Calculated properties

Crystal & Symmetry & Case & Functional & Result \\
\hline
monoclinic CAsF5N2OSe2 & P21/c & - & rVV10 & minimum optical phonon frequency ω_min at the Γ point (imaginary modes negative) 20.57 cm^-1 \\
LaInH6 & R-3m & - & GGA-PBEsol & minimum optical phonon frequency ω_min at the Γ point (imaginary modes negative) 111.4 cm^-1 \\
SrY2Se4 & P2/m & - & PET-OMAD-S (machine-learned potential) & minimum optical phonon frequency ω_min at the Γ point (imaginary modes negative) 60.56 cm^-1 \\
SnPb3STe3 & P3m1 & - & SevenNet-l3i5 (machine-learned potential) & minimum optical phonon frequency ω_min at the Γ point (imaginary modes negative) -50.76 cm^-1 \\
tetragonal CHN & I4mm & at 1 GPa & vdW-DF-cx & minimum optical phonon frequency ω_min at the Γ point (imaginary modes negative) 260.0 cm^-1 \\
2H-zinc sulfide & - & -1.5% equibiaxial strain in (11-20) & CHGNet 0.3.0 (machine-learned potential) & minimum optical phonon frequency ω_min at the Γ point (imaginary modes negative) 86.08 cm^-1 \\
tetragonal thorium disulfide (ThS2) & P4/nmm & - & r²SCAN & minimum optical phonon frequency ω_min at the Γ point (imaginary modes negative) 45.80 cm^-1 \\
tetragonal YCo2As2 & I4/mmm & - & PET-OMat-S (machine-learned potential) & minimum optical phonon frequency ω_min at the Γ point (imaginary modes negative) 117.0 cm^-1 \\
tetragonal Nb7Sn & I4/mmm & - & MACE-MPA-0 (machine-learned potential) & minimum optical phonon frequency ω_min at the Γ point (imaginary modes negative) 104.7 cm^-1 \\
hexagonal TaWN2 & P-6m2 & -1.2% equibiaxial strain in (0001) & r²SCAN & minimum optical phonon frequency ω_min at the Γ point (imaginary modes negative) 131.6 cm^-1 \\
VMoB2 & Amm2 & - & PET-OMat-S (machine-learned potential) & minimum optical phonon frequency ω_min at the Γ point (imaginary modes negative) 242.0 cm^-1 \\
tetragonal Na2ScH5 & P4/mmm & - & GGA-PBEsol & minimum optical phonon frequency ω_min at the Γ point (imaginary modes negative) -517.5 cm^-1 \\
tetragonal Pt5CuSi & P4/mmm & - & PET-OMat-S (machine-learned potential) & minimum optical phonon frequency ω_min at the Γ point (imaginary modes negative) 56.91 cm^-1 \\
RhPtAl2 & P4/mmm & - & vdW-DF2 & minimum optical phonon frequency ω_min at the Γ point (imaginary modes negative) 23.38 cm^-1; reflectivity at 589 nm 43.34 %; index of refraction at 589 nm 2.766; optical extinction coefficient at a wavelength of 589 nm 2.312; index of refraction at 193 nm 2.015; optical extinction coefficient at a wavelength of 193 nm 1.984 \\
orthorhombic Bi5As4Te & Immm & - & PET-OMat-S (machine-learned potential) & minimum optical phonon frequency ω_min at the Γ point (imaginary modes negative) -90.81 cm^-1 \\
cubic Sc2Ti2O7 & Fd-3m & - & SevenNet-l3i5 (machine-learned potential) & minimum optical phonon frequency ω_min at the Γ point (imaginary modes negative) -153.1 cm^-1 \\